Ca-Zr co-doped wurtzite Al0.75Sc0.25N with 4.17% Ca and 4.17% Zr on the cation sites, fully relaxed Al32Sc12Zr2Ca2N48 supercell, one special quasi-random structure; r2SCAN+rVV10 (remark: the same calculation in HSE06 missed its lab check); calculated Eg (counting any defect levels): 3.2 eV
antipolar orthorhombic (Pbca) Hf0.5Zr0.5O2 with Y on 6.25% of the cation sites and compensating vacancies on 1.56% of the O sites, clamped to the polar phase's (001) plane at +1% biaxial strain, in its own lowest orientation, one quasi-random Hf15Zr15Y2O63 cell; HSE06 on r2SCAN+rVV10 geometries (remark: not checked against measurements); calculated Eg (counting any defect levels): 5.1 eV
sphalerite-type GaN with Ca and Ti occupying 16.7% and 16.7% of the cation sublattice, respectively, fully relaxed Ga32Ca8Ti8N48 supercell, one special quasi-random structure; HSE06 on r2SCAN+rVV10 geometries (remark: this method missed its lab check); calculated Eg (counting any defect levels): 2.8 eV
La-doped rutile TiO2 with 2 La replacing Ti and 1 O vacancy per 8 formula units, lowest-energy config. found, (110) film, ε_biaxial = -2%, SG P1; DD-PBE0 on r2SCAN+rVV10 geometries (remark: not checked against measurements; the rutile cell is probably only metastable; the rutile cell is partly reconstructed; for one orientation of the dopants); calculated Eg: 4.5 eV
B-doped wurtzite GaN with B on 16.7% of cation sites, fully relaxed Ga40B8N48 supercell, one special quasi-random structure; HSE06 (remark: this method missed its lab check); calculated Eg (counting any defect levels): 3.5 eV
h-BN-like AlN with 25% Sc substitution on the cation sublattice, layers constrained to be planar, wz (0001) in-plane lattice, ε∥ = -2%, 1 SQS, Al36Sc12N48; r2SCAN+rVV10 (remark: the same calculation in HSE06 missed its lab check); calculated Eg (counting any defect levels): 2.1 eV
h-BN-like Ga0.75Sc0.25N with 8.33% B substitution on the cation sublattice, layers constrained to be planar, fully relaxed Ga32Sc12B4N48 supercell, one special quasi-random structure; HSE06 on r2SCAN+rVV10 geometries (remark: this method missed its lab check); calculated Eg (counting any defect levels): 2.7 eV
zinc blende AlN with Cr on 25% of the cation sites, stress-free, one quasi-random Al36Cr12N48 cell; HSE06 on r2SCAN+rVV10 geometries (remark: this method missed its lab check; an electronic state is unsure; a structure has almost no gap, so the k-mesh may be too coarse); calculated Eg (counting any defect levels): 0.9 eV